Task: estimate the rev-vdW-DF2 result for the band of the O-H stretch of weakly hydrogen-bonded OH bonded to Si (one mode per cell) at the reacting site before the step O-MoOCl3* + H2S → O-MoOCl2(SH)* + HCl (earlier: MoOCl4 binds at O-H and loses Cl as HCl) on α-cristobalite SiO2(101) surface with 4.9 single silanol groups per nm² (1.6 nm² cell) (remark: such values missed their lab check in r2SCAN+rVV10).
Answer: harmonic frequency 3670 1/cm

Task: estimate the DFT (r2SCAN) result for Al diffusion by exchange with a vacancy in cubic HfC (hafnium carbide) [Fm-3m] (on C's site, paired with a vacancy of C) (remark: not checked against measurements; activation energies built on it missed their lab check).
Answer: migration barrier in all three dimensions 3.01 eV and highest saddle-point energy for solute jumps, relative to the most stable solute–vacancy pair 1.49 eV

Task: estimate the r²SCAN ΔSCF result for an O atom (neighbours Ga at 1.82 Å (which has 4 O), Ga at 1.88 Å (4 O), Zn at 2.03 Å (5 O); 3.13 Å from the defect) at an O vacancy (charge 0; the missing O was bonded to 2 Ga and 1 Zn; nearest metals Ga at 1.6 Å, Ga at 1.9 Å, Zn at 2.6 Å, Ga at 3.0 Å and Ga at 3.1 Å) in a-InGaZnO (In:Ga:Zn = 1:2:1) (remark: not checked against measurements; a learned potential made the glass).
Answer: O 1s binding energy relative to the average for oxygen in the defect-free film 0.16 eV

Q: What does DFT-PBEsol give for F-doped Σ11 (332)[1-10] symmetric tilt grain boundary in fcc Cu (one solute atom per 1.20 nm²) (remark: only its sign in r2SCAN was checked against measurements)?
A: The free-surface minus interface segregation energy per solute atom (Rice-Wang, negative = embrittling), with the solute at its as-cleaved surface site is -0.98 eV.

Q: What does HSE06 (partly with r²SCAN force constants) + T-matrix give for Y on Al's site in zinc-blende AlP [F-43m] (neutral) (remark: not checked against measurements; from a small supercell, whose images affect the defect strongly)?
A: The lowest resonance frequency of phonon scattering from scattering phase shifts, sharp and broad resonances alike is 2.0 THz.

Q: What does r²SCAN on HSE06 geometries give for the (Zr_Hf–Zr_Hf) defect complex in ferroelectric orthorhombic HfO2 (charge -1, spin 1/2, about C1 symmetry) (remark: the electron may be partly the host's own)?
A: The N↑ − N↓ summed over all Hf atoms is 0.11 electrons, the N↑ − N↓ summed over all O atoms is 0.31 electrons and the N↑ − N↓ summed over all Zr atoms is 0.58 electrons.

Q: What does r²SCAN+rVV10 give for the etch step (*N)2ZrF2 + HF(g) → (*N)ZrF3 + *NH (HF breaking the Zr-N back bond; once the site has reacted with 1 HF; Zr in place of the reacting Si atom; the site also has a dative bond to *NH; the site also has a dative bond to *NH2) on β-Si3N4(0001) with surface group densities of 6.0 nm⁻² for NH2 and 6.0 nm⁻² for NH (1.50 nm² cell)?
A: The highest occupied level of the slab relative to the vacuum level before reaction is -4.74 eV, the E_LUMO (slab, before reaction, vs. vacuum) is -0.93 eV and the μ⊥(products adsorbed) − μ⊥(initial surface) per cell, positive toward the vacuum is -0.28 e Å.

Q: What does HSE06 on r²SCAN geometries give for substitutional Cd on the Ga site at a perfect basal ⟨a⟩ screw dislocation in hexagonal GaN (gallium nitride) [P6_3mc] (Burgers vector 1/3⟨11-20⟩, line along ⟨11-20⟩, core structure: shuffle set, in the middle of a six-membered ring, one defect per 12.7 Å of line) (remark: the same calculation in r2SCAN missed its lab check in Si)?
A: The Eb to the dislocation (q = -1, Eb > 0 attractive) is 1.12 eV and the Eb to the dislocation (q = 0, Eb > 0 attractive) is 1.60 eV.